r²SCAN run on lutetium oxide fluoride (R-3m) (remark: doubtful) finished: hole effective mass (harmonic mean over directions) = 1.645 m0